First-principles data

Crystal  Symmetry  Case  Theory  Remark  Result
HfTiSi2O8  I-4m2, No. 119  neutral V_Si center (site 1 of 2), simulation box of 36 atoms  vdW-DF-cx  -  total spin magnetic moment of the cell 4 μB; largest atomic spin magnetic moment 1.238 μB
Sr3Zn6AsP2Sb3  P31m, No. 157  -  PET-OMAD-S (machine-learned potential)  -  formation energy per atom -0.55 eV atom⁻¹
LaRh2B2C  I4/mmm, No. 139  -  r2SCAN meta-GGA  -  density of states within about 0.2 eV of the Fermi energy 0.327 states/eV per atom
CoNi3B2  Fmm2  -  PET-OMat-S (machine-learned potential)  -  GH 101.0 GPa; E_VRH 267.9 GPa; νH 0.326; longitudinal wave velocity of the polycrystalline aggregate 6.917 km/s; S-wave velocity of the polycrystalline material 3.515 km/s; ΘD (elastic) 570.6 K
Si3Ge  Cc, No. 9  (010) facet, hydrogen-terminated film, 10.0 Å thick  DFT (PBEsol)  -  EA 3.97 eV
CdZnTe2  -  slab model of the (11-20) surface, ≈9-Å-thick layer, film plane {110} in the underlying cubic frame, outermost Te exchanged for S  HSE06@PBE  -  valence band maximum below the vacuum level 5.88 eV
InGaSSe  R3m, No. 160  -  DFT-LDA  -  formation energy per atom -0.58 eV atom⁻¹
BiSb3Te6  Pm, No. 6  2D slab, 1 monolayer  PET-MAD-S 1.6+D3(BJ) (machine-learned potential)  -  energy of cleavage 0.35 J/m²
MnP-type nickel monosilicide  Pnma, No. 62  (100) facet, 5.2 Å thin film  SevenNet-0 (machine-learned potential)  -  surface formation energy 1.67 J/m²
PdPtAs4  P21/c  -  PET-OMAD-S (machine-learned potential)  -  B0 130 GPa
Al3Ag  Pm-3m  (111) surface, 18.8 Å film  DFT (PBE)  doubtful  density of states within about 0.2 eV of the Fermi energy 0.408 states/eV per atom
Ta3Ge2Si4  C222, No. 21  -  PET-OMat-S (machine-learned potential)  without LO-TO splitting  maximum zone-center phonon frequency (no LO-TO splitting) 392 cm^-1